* amorphous InGaZnO$_{4}$ with a low mass density of 5.53 g cm⁻³, O atom (bonded to 1 In and 3 Zn at 1.93 to 2.31 Å), defect-free, melt-quenched sample 5: HSE06 on r2SCAN geometries (remark: such values missed their lab check; a learned potential made the glass) ¹⁷O quadrupolar coupling constant C_Q 2.81 MHz
* Rh(111) with adsorbed Rh(C$_{2}$H$_{5}$)(CO)$_{2}$: rev-vdW-DF2 length of the longest C-O bond within the adsorbed species 1.23 Å, intra-adsorbate Rh–O bond length 2.29 Å
* (101) surface of α-cristobalite SiO$_{2}$ with 4.9 Q³ silanols/nm², band of the bend of OH bonded to two Hf (the higher in wavenumber of 2 such; one mode per cell) at the reacting site after the step Hf-O-H* + HfCl4 → Hf-O-HfCl3* + HCl (earlier: HfCl4 binds at O-H and loses Cl as HCl, then H2O replaces the grafted group's Cl with OH, releasing HCl (three times)), supercell cross-section 1.6 nm²: rev-vdW-DF2 (remark: such values missed their lab check in r2SCAN+rVV10; the product may have lower forms) harmonic vibrational wavenumber ν̃ 776 cm-1
* adlayer of Cp on Al-terminated θ-CuAl2(001), cell cross-section 1.46 nm^2: optB88-vdW//rev-vdW-DF2 (remark: not checked against measurements) ΔE$_{f}$ per adsorbate at 0.7 nm^-2 vs. CH$_{4}$(g) and H$_{2}$(g), mean 4.93 eV, ΔE$_{f}$ per adsorbate at 1.4 nm^-2 vs. CH$_{4}$(g) and H$_{2}$(g), mean 4.93 eV, ΔE$_{f}$ per adsorbate at 2.1 nm^-2 vs. CH$_{4}$(g) and H$_{2}$(g), mean 4.90 eV, ΔE$_{f}$ per adsorbate at 2.7 nm^-2 vs. CH$_{4}$(g) and H$_{2}$(g), mean 4.86 eV, ΔE$_{f}$ per adsorbate at 3.4 nm^-2 vs. CH$_{4}$(g) and H$_{2}$(g), mean 5.16 eV, ΔE$_{f}$ per adsorbate at 4.1 nm^-2 vs. CH$_{4}$(g) and H$_{2}$(g), mean 5.31 eV
* the gas-phase ion-pair formation e⁻ + MoSCl3 → MoSCl2⁺ + Cl⁻ + e⁻: r2SCAN-D4//ωB97X-D3(BJ) (remark: not checked against measurements) thermodynamic threshold (T = 0 K) 8.58 eV
* gas-phase dissociative ionization e⁻ + Ga(NEtMe)3 → Ga(NEtMe)2 + NEtMe⁺ (rearranged) + 2 e⁻: ωB97M-V//ωB97X-D3(BJ) (remark: not checked against measurements) thermodynamic threshold (T = 0 K) 8.34 eV
* ZnO [P63mc], extrinsic stacking fault on (0001), repeated every 50 Å: DFT (r2SCAN) (remark: not checked against measurements) calculated reference band gap, defect-free bulk 1.259 eV
* cubic ruthenium aluminide [Pm$\bar{3}$m], vacancy-assisted palladium migration, at a Ru lattice site with a paired Ru vacancy, rich limits bounded by the pure elements or by spontaneously forming vacancies, no competing compounds included: RPBE on r2SCAN geometries (remark: the same calculation in r2SCAN missed its lab check; diffusion in real samples may be far faster) Q with thermal equilibrium vacancies (Ru-rich limit) 3.67 eV, Q with thermal equilibrium vacancies (Al-rich limit) 2.40 eV
* Zr-alloyed SrTiO$_{3}$ perovskite with 1 Zr on the Ti sublattice per 4 formula units, P1 phase, (001) film, biaxial strain of +2%, a ≤ b in pseudocubic notation: r2SCAN+rVV10 (remark: not checked against measurements; for one orientation of the dopants; the cell is polar, so this may be a frozen ferroelectric's response; omits the quantum motion that keeps real SrTiO3 non-polar; includes local shifts around the defects) ionic polarization P$_{ion}$ (nominal charges) 21.8 μC/cm2
* the gas-phase dissociative ionization e⁻ + AlMe2(GeH3) → AlMe(GeH3) + CH3⁺ + 2 e⁻: B2GP-PLYP-D3(BJ)//ωB97X-D3(BJ) (remark: not checked against measurements) thermodynamic threshold (T = 0 K) 13.14 eV
* ruthenium in place of an tungsten atom in amorphous W$_{50}$Si$_{20}$N$_{30}$, averaged over the different sites: DFT (r2SCAN) (remark: a learned potential made the glass) QTAIM charge of Ru 0.02 e, Bader atomic volume of Ru 15.5 Å^3, Ru magmom 0.0 Bohr magnetons, nearest-neighbour distance from Ru 2.04 Å
* S at the Σ13(431)[$\bar{1}$11] symmetric tilt GB in bcc Mo, solute in interstitial positions, 0.99 per nm² of boundary area: r2SCAN + Landauer transport (remark: this method missed its lab check on pure metals' clean boundaries; may not be converged) added area-specific resistance vs. the undoped boundary 0.048 fΩ m², resistance-area product 0.858 fΩ m², mean probability of electron backscattering at the interface 50.4 %, Landauer conductance divided by cross-sectional area 0.5876 ×10¹⁵ S/m²